* rhombohedral LaCrAs₂ [#166], (112̄0) face, 4.0 Å thick film: GAM (remark: doubtful: it includes the strain energy of another functional's geometry) surface energy 0.60 J/m2
* CaBi2F8 [I4/mmm], (100) surface, 8.4 Å film: r2SCAN surface energy 0.37 J/m2
* Cu2InGaSe2Te2 [C2], (100) surface, 8.8 Å film: r2SCAN surface energy 0.65 J/m2
* monoclinic LaBiO₄ [#15], (001) face, 8.3 Å thick film: PBEsol surface energy 0.96 J/m2